Computed values

According to r2SCAN+rVV10, AgPdBaSb2 in P4/nmm, tetragonal has a first-neighbor distance r(Pd–Sb) of 2.68 angstrom, a first-neighbor distance r(Ag–Sb) of 2.86 angstrom and a first-neighbor distance r(Ba–Sb) of 3.60 angstrom.

According to r2SCAN, LiMgPdSb in F-43m has a first-neighbor distance r(Li–Mg) of 2.82 angstrom, a first-neighbor distance r(Li–Sb) of 2.82 angstrom and a first-neighbor distance r(Mg–Pd) of 2.82 angstrom.

According to r2SCAN, Cr2FeB2 in Immm has a dNN(B–B) of 1.74 angstrom, a first-neighbor distance r(Fe–B) of 2.02 angstrom and a first-neighbor distance r(Cr–B) of 2.20 angstrom.

At the r2SCAN level, ZnAl5 in Cmmm shows a dNN(Al–Al) of 2.80 angstrom and a first-neighbor distance r(Zn–Al) of 2.80 angstrom.

At the r2SCAN+rVV10 level, NH4HCO2 in Pc, monoclinic shows a first-neighbor distance r(H–N) of 1.03 angstrom, a first-neighbor distance r(C–H) of 1.11 angstrom and a first-neighbor distance r(C–O) of 1.26 angstrom.

According to r2SCAN, In3ZnMg2 in Cm, monoclinic has a first-neighbor distance r(Zn–In) of 2.77 angstrom and a first-neighbor distance r(Mg–Zn) of 3.00 angstrom.

At the r2SCAN level, AgPdY2 in P4/mmm, tetragonal shows a first-neighbor distance r(Y–Pd) of 3.04 angstrom and a first-neighbor distance r(Y–Ag) of 3.13 angstrom.

According to r2SCAN+U, CdNpMoO6 in P42nm has a first-neighbor distance r(Mo–O) of 1.99 angstrom, a first-neighbor distance r(Np–O) of 2.05 angstrom and a first-neighbor distance r(Cd–O) of 2.21 angstrom.

At the r2SCAN level, Ca3Rh2In2 in Pbcm shows a first-neighbor distance r(Rh–In) of 2.67 angstrom, a first-neighbor distance r(Ca–Rh) of 2.94 angstrom and a first-neighbor distance r(Ca–In) of 3.14 angstrom.

According to r2SCAN, Zn2PtNi in I4/mmm, tetragonal has a first-neighbor distance r(Ni–Zn) of 2.59 angstrom and a first-neighbor distance r(Pt–Zn) of 2.59 angstrom.

According to r2SCAN, V2FeSi2 in C2/m has a first-neighbor distance r(Fe–Si) of 2.16 angstrom and a first-neighbor distance r(V–Si) of 2.47 angstrom.

According to r2SCAN, Cu3Mg2Si in R-3m, rhombohedral has a first-neighbor distance r(Cu–Si) of 2.42 angstrom and a first-neighbor distance r(Mg–Cu) of 2.82 angstrom.

At the r2SCAN level, ScEuLi2F8 in I-4, tetragonal shows a first-neighbor distance r(Li–F) of 1.88 angstrom, a first-neighbor distance r(Sc–F) of 2.11 angstrom and a first-neighbor distance r(Eu–F) of 2.28 angstrom.

At the r2SCAN level, lithium monophosphide in P212121, orthorhombic shows a dNN(P–P) of 2.21 angstrom and a first-neighbor distance r(Li–P) of 2.56 angstrom.

According to r2SCAN, PdYb3 in Pnma, orthorhombic has a first-neighbor distance r(Yb–Pd) of 2.85 angstrom.

According to r2SCAN, Ga2Ag3Mg4 in C2/m, monoclinic has a first-neighbor distance r(Ag–Ga) of 2.80 angstrom and a first-neighbor distance r(Mg–Ag) of 2.82 angstrom.

According to r2SCAN, PuTaN3 in Pnma has a first-neighbor distance r(Ta–N) of 2.06 angstrom and a first-neighbor distance r(Pu–N) of 2.29 angstrom.

At the r2SCAN+rVV10 level, In3Pb2SbS8 in R3m, rhombohedral shows a first-neighbor distance r(Sb–S) of 2.46 angstrom, a first-neighbor distance r(In–S) of 2.54 angstrom and a first-neighbor distance r(Pb–S) of 2.69 angstrom.

At the r2SCAN level, Pt2Ni2Hf3As4 in Pm, monoclinic shows a first-neighbor distance r(Ni–As) of 2.34 angstrom, a first-neighbor distance r(Pt–As) of 2.47 angstrom, a first-neighbor distance r(Hf–As) of 2.61 angstrom and a first-neighbor distance r(Hf–Ni) of 2.74 angstrom.

At the r2SCAN level, Mn6V5Ta in Cmmm, orthorhombic shows a first-neighbor distance r(V–Mn) of 2.56 angstrom and a first-neighbor distance r(Ta–Mn) of 2.61 angstrom.

At the r2SCAN level, CdZr in P4/nmm, tetragonal shows a dNN(Cd–Cd) of 3.04 angstrom and a dNN(Zr–Zr) of 3.14 angstrom.

At the r2SCAN level, RbKHF in R3m shows a first-neighbor distance r(K–F) of 2.72 angstrom, a first-neighbor distance r(K–H) of 2.81 angstrom and a first-neighbor distance r(Rb–F) of 2.81 angstrom.

At the r2SCAN level, Zr2HfMg2 in I4/mmm, tetragonal shows a dNN(Mg–Mg) of 3.14 angstrom and a first-neighbor distance r(Hf–Zr) of 3.15 angstrom.

According to r2SCAN, BaCaSe2O8 in R-3, rhombohedral has a first-neighbor distance r(Se–O) of 1.65 angstrom, a first-neighbor distance r(Ca–O) of 2.37 angstrom and a first-neighbor distance r(Ba–O) of 2.99 angstrom.